DFT results

formula & symmetry & system & theory & result \\
\hline
Eu2Ir3Ga9 & Cmcm & 151Eu Mössbauer spectrum & r²SCAN & Eu isomer shift δ (vs. EuF$_3$) -8.0 mm/s; europium nuclear quadrupole coupling e²Qq -3.44 mm/s; main component V$_{zz}$ of the EFG tensor at Eu -2.74 ×10²¹ V/m²; η of the EFG at Eu 0.22 \\
Na$_4$EuGe$_2$Te$_6$ & C2, monoclinic & Mössbauer hyperfine parameters of 151Eu & r2SCAN+rVV10 & Eu isomer shift δ (vs. EuF$_3$) -11.2 mm/s; europium nuclear quadrupole coupling e²Qq -2.75 mm/s; main component V$_{zz}$ of the EFG tensor at Eu -2.18 ×10²¹ V/m²; η of the EFG at Eu 0.01 \\
EuSn(PO$_4$)$_2$ & C2/m, monoclinic & Mössbauer hyperfine parameters of 151Eu & r²SCAN & Eu isomer shift δ (vs. EuF$_3$) -15.3 mm/s; europium nuclear quadrupole coupling e²Qq -22.51 mm/s; main component V$_{zz}$ of the EFG tensor at Eu -17.9 ×10²¹ V/m²; η of the EFG at Eu 0.40 \\
EuSnF7 & P21/c & 151Eu Mössbauer spectrum & r²SCAN & Eu isomer shift δ (vs. EuF$_3$) 1.8 mm/s \\
Eu2Au6Al3 & R-3c & 151Eu Mössbauer spectrum & r²SCAN & Eu isomer shift δ (vs. EuF$_3$) -9.3 mm/s; europium nuclear quadrupole coupling e²Qq 6.24 mm/s; main component V$_{zz}$ of the EFG tensor at Eu 4.96 ×10²¹ V/m²; η of the EFG at Eu 0.00 \\
rubidium europium iodide Rb$_2$EuI$_4$ & Pbam, orthorhombic & Mössbauer hyperfine parameters of 151Eu & r2SCAN+rVV10 & Eu isomer shift δ (vs. EuF$_3$) -13.8 mm/s; europium nuclear quadrupole coupling e²Qq -8.14 mm/s; main component V$_{zz}$ of the EFG tensor at Eu -6.48 ×10²¹ V/m²; η of the EFG at Eu 0.79 \\
cesium europium chloride Cs$_2$EuCl$_4$ & I4/mmm, tetragonal & Mössbauer hyperfine parameters of 151Eu & r2SCAN+rVV10 & Eu isomer shift δ (vs. EuF$_3$) -12.9 mm/s; europium nuclear quadrupole coupling e²Qq -2.19 mm/s; main component V$_{zz}$ of the EFG tensor at Eu -1.75 ×10²¹ V/m²; η of the EFG at Eu 0.00 \\
Eu2MgIrO6 & P21/c & 151Eu Mössbauer spectrum & r²SCAN & Eu isomer shift δ (vs. EuF$_3$) -3.5 mm/s \\